DFT results

With a mean-field microkinetic model on rev-vdW-DF2 (worse than guessing on published processes), we obtain for the Ir(MeCp)(COD)/O2 process for thermal ALD of Ir on Ir(111) (doses: 10 Pa for 2 s then 100 Pa for 10 s, with 5 s purges, cod: 1,5-cyclooctadiene) (remark: this model missed its lab check; the model has no sink for the precursor's carbon, so any that stays limits growth; self-limited growth) a net growth per cycle of iridium at a deposition temperature of 300 °C of 0.48 atoms/nm².
Calculations on Ir(Me-amd)(CO)2/SiH3CH3 thermal ALD of IrSi on Si-terminated IrSi(011) (b < a < c setting) (doses: 10 Pa for 2 s then 100 Pa for 10 s, with 5 s purges, Me-amd: N,N'-dimethylacetamidinate) with a mean-field microkinetic model on rev-vdW-DF2 (worse than guessing on published processes) (remark: this model missed its lab check; growth from the precursor alone may be false; the precursor already loosens a ligand as it lands; the model has no sink for the precursor's carbon, so any that stays limits growth; no growth of IrSi, with solid C favoured; that may be false, as this functional puts deposition too far uphill) yield a net growth per cycle of iridium at a deposition temperature of 100 °C of 0.00 atoms/nm², a net growth per cycle of silicon at a deposition temperature of 100 °C of 0.00 atoms/nm², a net growth per cycle of iridium at a deposition temperature of 200 °C of 0.14 atoms/nm² and a net growth per cycle of silicon at a deposition temperature of 200 °C of 0.23 atoms/nm².